| Formula | Case | Functional | Remark | Result |
|---|---|---|---|---|
| low-density amorphous structure of InGaZnO4 at 5.24 grams per cubic centimetre | O atom (bonded to 1 In, 1 Ga and 1 Zn; 3.09 Å from the defect) at an O vacancy with one H 2.4 Å away (charge -1; as H on metal; the missing O was bonded to 1 Ga and 2 Zn; the metals nearest to the vacant site are Zn at 1.5 Å, Ga at 1.6 Å, Zn at 1.6 Å, Zn at 3.5 Å and Ga at 3.6 Å) | LAK on r2SCAN geometries | such values missed their lab check; a learned potential made the glass; metals trap two of the electrons, and in HSE06 such forms are almost never as stable as charge +1 | ¹⁷O quadrupolar coupling constant C_Q 4.74 MHz |
| amorphous ternary oxide containing indium and gallium in a mole ratio of 1 to 1 | O atom (bonded to 3 Ga; 2.64 Å from the defect) at an O vacancy holding one H (charge +1; as H on metal; the missing O was bonded to 1 In and 2 Ga; nearest metals Ga at 1.6 Å, In at 2.1 Å, Ga at 2.1 Å, In at 3.5 Å and Ga at 3.7 Å) | HSE06 on r2SCAN geometries | such values missed their lab check; a learned potential made the glass; the sign means little, as η is near 1 | ¹⁷O quadrupolar coupling constant C_Q -4.99 MHz |
| amorphous Ga-Zn oxide (Ga:Zn = 5:1) | O atom (bonded to 2 Ga and 1 Zn; 2.53 Å from the defect) at interstitial H (charge +1; as a hydroxyl; nearest metals Ga at 2.3 Å, Zn at 2.3 Å, Ga at 2.6 Å, Ga at 2.7 Å and Ga at 2.8 Å) | LAK on r2SCAN geometries | such values missed their lab check; a learned potential made the glass; includes a lasting rearrangement of the glass | ¹⁷O quadrupolar coupling constant C_Q 5.41 MHz |
| amorphous indium gallium zinc oxide with an atomic ratio of In:Ga:Zn = 3:1:2 | O atom (bonded to 4 In; 2.79 Å from the defect) at an O vacancy holding two H (charge 0; as two H on metals; the missing O was bonded to 4 In; nearest metals In at 2.1 Å, In at 2.2 Å, In at 2.5 Å, In at 2.5 Å and Ga at 3.6 Å) | DFT-r2SCAN | such values missed their lab check; a learned potential made the glass | ¹⁷O quadrupolar coupling constant C_Q -1.70 MHz; electric field gradient asymmetry parameter 0.87 |
| amorphous indium gallium zinc oxide with an atomic ratio of In:Ga:Zn = 2:3:1 | O atom (bonded to 2 In and 1 Zn; 2.64 Å from the defect) at interstitial H (charge -1; as H on metal; nearest metals In at 1.8 Å, In at 2.1 Å, Ga at 2.7 Å, Ga at 2.8 Å and In at 3.2 Å) | LAK on r2SCAN geometries | such values missed their lab check; a learned potential made the glass; the structure isn't a minimum in HSE06; usually not the lowest form at this charge; includes a lasting rearrangement of the glass | ¹⁷O quadrupolar coupling constant C_Q 4.25 MHz |
| amorphous indium gallium zinc oxide with an atomic ratio of In:Ga:Zn = 1:1:2 | O atom (bonded to 1 In, 1 Ga and 2 Zn; 2.74 Å from the defect) at an O vacancy with one H 3.7 Å away (charge -1; as H on metal; the missing O was bonded to 2 Ga and 1 Zn; the metals nearest to the vacant site are Zn at 1.4 Å, In at 1.9 Å, Zn at 2.3 Å, Ga at 3.0 Å and Zn at 3.3 Å) | DFT-r2SCAN | such values missed their lab check; a learned potential made the glass; metals trap two of the electrons, and in HSE06 such forms are almost never as stable as charge +1 | ¹⁷O quadrupolar coupling constant C_Q 3.69 MHz; electric field gradient asymmetry parameter 0.48 |
| amorphous Ga-Zn oxide (Ga:Zn = 1:1) | O atom (bonded to 1 Ga and 2 Zn; 3.16 Å from the defect) at interstitial H (charge -1; as H on metal; nearest metals Zn at 1.6 Å, Zn at 1.8 Å, Ga at 2.9 Å, Zn at 3.2 Å and Zn at 3.3 Å) | DFT-r2SCAN | such values missed their lab check; a learned potential made the glass; usually not the lowest form at this charge | ¹⁷O quadrupolar coupling constant C_Q 4.71 MHz; electric field gradient asymmetry parameter 0.41 |
| amorphous ternary oxide containing gallium and zinc in a mole ratio of 2 to 1 | O atom (bonded to 2 Ga and 1 Zn; 3.09 Å from the defect) at an O vacancy (charge +2; the missing O was bonded to 2 Ga and 1 Zn; nearest metals Ga at 2.3 Å, Zn at 2.3 Å, Ga at 2.4 Å, Ga at 3.1 Å and Ga at 3.4 Å) | HSE06 on r2SCAN geometries | such values missed their lab check; a learned potential made the glass | ¹⁷O quadrupolar coupling constant C_Q -5.80 MHz |
| amorphous In-Ga oxide (In:Ga = 1:2) | O atom (bonded to 2 In and 2 Ga at 1.84 to 2.38 Å), defect-free, quenched sample 8 | HSE06 on r2SCAN geometries | such values missed their lab check; a learned potential made the glass | ¹⁷O quadrupolar coupling constant C_Q 3.66 MHz |
| amorphous indium gallium zinc oxide with an atomic ratio of In:Ga:Zn = 1:2:1 | O atom (bonded to 1 In and 2 Ga at 1.88 to 2.15 Å), quenched sample no. 7, free of defects | HSE06 on r2SCAN geometries | such values missed their lab check; a learned potential made the glass; the sign means little, as η is near 1 | ¹⁷O quadrupolar coupling constant C_Q 3.79 MHz |
| amorphous indium gallium zinc oxide with an atomic ratio of In:Ga:Zn = 3:2:1 | O atom (bonded to 3 In; 3.10 Å from the defect) at an O vacancy with one H 2.8 Å away (charge -1; as H on metal; the missing O was bonded to 4 In; the metals nearest to the vacant site are In at 1.7 Å, In at 2.0 Å, In at 2.2 Å, In at 2.4 Å and Ga at 3.4 Å) | LAK on r2SCAN geometries | such values missed their lab check; a learned potential made the glass; it may ionize in a larger cell; metals trap two of the electrons, and in HSE06 such forms are almost never as stable as charge +1; the sign means little, as η is near 1 | ¹⁷O quadrupolar coupling constant C_Q -4.83 MHz |
| amorphous In-Ga-Zn oxide (In:Ga:Zn = 5:1:6) | O atom (bonded to 2 In and 2 Zn; 3.99 Å from the defect) at interstitial H (charge +1; as a hydroxyl; nearest metals Ga at 2.6 Å, In at 2.7 Å, In at 2.8 Å, In at 2.9 Å and Zn at 3.3 Å) | DFT-r2SCAN | such values missed their lab check; a learned potential made the glass | ¹⁷O quadrupolar coupling constant C_Q -1.99 MHz; electric field gradient asymmetry parameter 0.77 |
| amorphous ternary oxide containing indium and zinc in a mole ratio of 5 to 1 | O atom (bonded to 2 In and 1 Zn; 2.68 Å from the defect) at interstitial H (charge -1; as H on metal; nearest metals Zn at 1.7 Å, In at 2.0 Å, Zn at 2.5 Å, Zn at 3.2 Å and In at 3.3 Å) | HSE06 on r2SCAN geometries | such values missed their lab check; a learned potential made the glass; usually not the lowest form at this charge | ¹⁷O quadrupolar coupling constant C_Q 6.15 MHz |
| amorphous indium gallium zinc oxide with an atomic ratio of In:Ga:Zn = 2:1:2 | O atom (bonded to 3 In and 1 Zn; 3.87 Å from the defect) at an O vacancy holding one H (charge -1; as H on metal; the missing O was bonded to 3 In and 1 Zn; nearest metals In at 1.8 Å, In at 2.2 Å, Zn at 2.2 Å, In at 2.3 Å and Zn at 3.7 Å) | DFT-r2SCAN | such values missed their lab check; a learned potential made the glass; it may ionize in a larger cell; metals trap two of the electrons, and in HSE06 such forms are almost never as stable as charge +1; the sign means little, as η is near 1 | ¹⁷O quadrupolar coupling constant C_Q -2.06 MHz; electric field gradient asymmetry parameter 0.99 |
| amorphous ternary oxide containing indium and zinc in a mole ratio of 1 to 2 | O atom (bonded to 1 In and 3 Zn; 3.03 Å from the defect) at an O vacancy (charge +2; the missing O was bonded to 2 In and 2 Zn; nearest metals In at 2.4 Å, In at 2.4 Å, Zn at 2.5 Å, Zn at 2.5 Å and Zn at 2.8 Å) | DFT-r2SCAN | such values missed their lab check; a learned potential made the glass; includes a lasting rearrangement of the glass | ¹⁷O quadrupolar coupling constant C_Q 1.34 MHz; electric field gradient asymmetry parameter 0.42 |
| amorphous ternary oxide containing gallium and zinc in a mole ratio of 1 to 2 | O atom (bonded to 1 Ga and 3 Zn; 2.99 Å from the defect) at an O vacancy holding one H (charge +1; as H on metal; the missing O was bonded to 1 Ga and 3 Zn; nearest metals Ga at 1.7 Å, Zn at 2.2 Å, Zn at 2.3 Å, Zn at 2.6 Å and Zn at 3.4 Å) | HSE06 on r2SCAN geometries | such values missed their lab check; a learned potential made the glass | ¹⁷O quadrupolar coupling constant C_Q -4.00 MHz |